{"compound": "TlCuFeS2", "space_group": "Cc", "method": "r2SCAN", "calculated bandgap energy [eV]": 0.64}
{"compound": "BaS3", "space_group": "P-421m", "method": "r2SCAN+rVV10", "total magnetic moment per atom [μ_B/atom]": 0.00}
{"compound": "FeScH3", "space_group": "Pm-3m", "method": "r2SCAN", "total magnetic moment per atom [μ_B/atom]": 0.00}
{"compound": "YOBr", "space_group": "R-3m", "method": "rev-vdW-DF2", "ΔEf [eV atom⁻¹]": -3.07}
{"compound": "CrLaS3", "space_group": "Cmcm", "method": "r2SCAN", "ΔEf [eV atom⁻¹]": -1.76}
{"compound": "GaZn4AsS4", "space_group": "I-4", "method": "HSE06", "calculated Eg^dir [eV]": 2.48}
{"compound": "NbScGe", "space_group": "Pnma", "method": "r2SCAN", "ΔEf [eV atom⁻¹]": -0.64}
{"compound": "TcKCl3", "space_group": "C2/c", "method": "G0W0@r2SCAN, before the exciton", "calculated fundamental gap from G0W0 without electron–hole interaction [eV]": 3.66}